Simulation summary

CH3F(ads) → CH3(ads) + F(ads) on the Ru(0001) surface by harmonic transition-state theory on RPBE//rev-vdW-DF2 (remark: the reactant is unbound in this method, so this means little) → lg(k_fwd/s⁻¹) at 200 °C -3.1, lg(k_fwd/s⁻¹) at 300 °C -0.5, lg(k_fwd/s⁻¹) at 400 °C 1.3
dissociation of adsorbed H2O into adsorbed OH and H on O-precovered Rh(111) (11.9 O atoms per nm²), surface cell area 1.01 nm² by harmonic transition-state theory on rev-vdW-DF2 (remark: this method missed its lab check on clean surfaces' barriers) → lg(k_fwd/s⁻¹) at 200 °C -1.6, lg(k_fwd/s⁻¹) at 300 °C 0.9, lg(k_fwd/s⁻¹) at 400 °C 2.6, log10 of the reverse reaction rate per site in s⁻¹ at unit coverages and 300 °C 12.4, base-10 logarithm of the reaction probability per incident gas molecule at 300 °C, if not blocked by the layer -9.8
surface reaction AlCl(ads) → Al(ads) + Cl(ads) on Mo(111) by harmonic transition-state theory on rev-vdW-DF2 (remark: this method missed its lab check on barriers) → lg(k_fwd/s⁻¹) at 200 °C 11.3, lg(k_fwd/s⁻¹) at 300 °C 11.5, lg(k_fwd/s⁻¹) at 400 °C 11.7, log10 of the reverse reaction rate per site in s⁻¹ at unit coverages and 300 °C 8.2, log₁₀ of the surface reaction probability per collision from the gas phase at 300 °C 0.0
the reaction CHOH* → CH* + OH* on Al-terminated θ-CuAl2(001) by harmonic transition-state theory on optB88-vdW//rev-vdW-DF2 (remark: the same calculation in rev-vdW-DF2 missed its lab check on barriers) → lg(k_fwd/s⁻¹) at 200 °C 11.0, lg(k_fwd/s⁻¹) at 300 °C 11.5, lg(k_fwd/s⁻¹) at 400 °C 11.8, log10 of the reverse reaction rate per site in s⁻¹ at unit coverages and 300 °C -4.5
reaction Ir(acac)3* + H* → Ir(acac)2* + Hacac* on Ir(211), Hacac: acetylacetone (enol), acac: acetylacetonate by harmonic transition-state theory on r2SCAN+rVV10//rev-vdW-DF2 (remark: the same calculation in rev-vdW-DF2 missed its lab check on barriers; the path may rise further; only an estimate, as no saddle converged) → log10 of the forward rate coefficient in s⁻¹ per surface site at 200 °C, for unit coverages of the reactants -9.3, log10 of the forward rate coefficient in s⁻¹ per surface site at 300 °C, for unit coverages of the reactants -5.2, log10 of the forward rate coefficient in s⁻¹ per surface site at 400 °C, for unit coverages of the reactants -2.3, log10 of the reverse reaction rate per site in s⁻¹ at unit coverages and 300 °C -31.8
decomposition of Mo(PF3)5* to Mo(PF3)4* + PF3* on the Si-terminated (10-11) facet of hexagonal-phase MoSi2 by harmonic transition-state theory on r2SCAN+rVV10//rev-vdW-DF2 (remark: the same calculation in rev-vdW-DF2 missed its lab check on barriers) → lg(k_fwd/s⁻¹) at 200 °C 4.9, lg(k_fwd/s⁻¹) at 300 °C 6.5, lg(k_fwd/s⁻¹) at 400 °C 7.6, log10 of the reverse reaction rate per site in s⁻¹ at unit coverages and 300 °C -0.6
the reaction Al(C2H5)2F* → Al(C2H5)2* + F* on Al-terminated γ-TiAl(110) by harmonic transition-state theory on rev-vdW-DF2 (remark: this method missed its lab check on barriers; a reactant or product has no intact minimum) → lg(k_fwd/s⁻¹) at 200 °C 7.8, lg(k_fwd/s⁻¹) at 300 °C 8.8, lg(k_fwd/s⁻¹) at 400 °C 9.4, log₁₀ of the surface reaction probability per collision from the gas phase at 300 °C 0.0
the reaction Ta((CH3)3CN)(N(CH3)2)2(NH3)* → Ta((CH3)3CN)(N(CH3)2)2(NH2)* + H* on N-terminated ε-TaN(10-11) by harmonic transition-state theory on optB88-vdW//rev-vdW-DF2 (remark: the same calculation in rev-vdW-DF2 missed its lab check on barriers) → lg(k_fwd/s⁻¹) at 200 °C 5.3, lg(k_fwd/s⁻¹) at 300 °C 6.6, lg(k_fwd/s⁻¹) at 400 °C 7.5, log10 of the reverse reaction rate per site in s⁻¹ at unit coverages and 300 °C -1.8